First-principles data

| formula | system | functional | remark | result |
|---|---|---|---|---|
| AlCl3 adsorbed on amorphous Si3N4 with 4.3 F and 4.3 NH per nm² | coverage 0.86 per nm², intact | r2SCAN+rVV10 | one small patch, and a learned potential made the glass; the surface is metastable, as it has a lower form | shortest bond from adsorbate Al to surface N 1.96 Å; shortest hydrogen bond donated by surface N-H groups, H···Cl distance 2.30 Å; largest adsorption-induced change in Al-Cl bond length 0.069 Å |
| AlEt3 adsorbed on bare cubic TaN(100), distorted | non-dissociative adsorption, θ = 0.65 nm⁻² | rev-vdW-DF2 | the thin slab distorts; the surface is metastable, as it has a lower form | shortest bond from adsorbate Al to surface N 1.90 Å |
| AlEt3 adsorbed on AlN(0001), with NH2 on three in four of the top Al atoms and NH3 on the rest | non-dissociative adsorption, θ = 1.00 nm⁻² | r2SCAN+rVV10 | the slab has an unscreened polarization field | shortest bond from adsorbate Al to surface N 2.11 Å; largest adsorption-induced change in Al-C bond length 0.044 Å |
| AlMeCl2 adsorbed on bare TiN(100) | non-dissociative adsorption, θ = 0.86 nm⁻² | vdW-DF2 | - | shortest bond from adsorbate Al to surface N 1.92 Å |
| AlMe2Cl adsorbed on GaN(0001), with NH2 on three in four of the top Ga atoms and NH3 on the rest | non-dissociative adsorption, θ = 0.95 nm⁻² | r2SCAN+rVV10 | the slab has an unscreened polarization field | shortest bond from adsorbate Al to surface N 2.03 Å; shortest hydrogen bond donated by surface N-H groups, H···Cl distance 2.44 Å; largest adsorption-induced change in Al-Cl bond length 0.091 Å; largest adsorption-induced change in Al-C bond length 0.032 Å |